MgAu3Zn4 (Immm)
functional: r²SCAN
average interband ε₂ between 800 and 2500 nm: 37

AuZnIn4 (P4/mmm)
functional: r²SCAN
average interband ε₂ between 800 and 2500 nm: 46

SrNi4Si6 (I-42m)
functional: r²SCAN
average interband ε₂ between 800 and 2500 nm: 33

intermetallic LaSc$_3$Ga$_4$ (Pmma, #51)
functional: r²SCAN
average interband ε₂ between 800 and 2500 nm: 34